Na2ZnSnCl6 in R3 | evGW0@r2SCAN | theoretical smallest direct gap 5.286 eV
Co2PdSe4 in P1, P1 site ordering | r²SCAN | volume 17 Å³/atom